Computed values

According to PBEsol+DMFT, In2CuV in No. 123 has a largest long-lived d-shell local moment in the paramagnetic state of 1.181 μ_B, a largest instantaneous d-shell moment m_inst of 2.312 μ_B and a quasiparticle mass renormalisation of 2.101.
At the PBEsol+DMFT level, RhNiCsCl6 in No. 162 (+1.5% shear strain between [11-20] and [1-100]) shows a largest long-lived d-shell local moment in the paramagnetic state of 1.822 μ_B and a largest instantaneous d-shell moment m_inst of 1.867 μ_B.
At the PBEsol+DMFT level, CrSc3N in No. 221 (remark: not the ground state) shows a largest long-lived d-shell local moment in the paramagnetic state of 4.393 μ_B and a largest instantaneous d-shell moment m_inst of 4.478 μ_B.
At the PBEsol+DMFT level, AlNi2Y2 in No. 71 shows a largest long-lived d-shell local moment in the paramagnetic state of 0.057 μ_B, a largest instantaneous d-shell moment m_inst of 1.004 μ_B and a quasiparticle mass renormalisation of 1.148.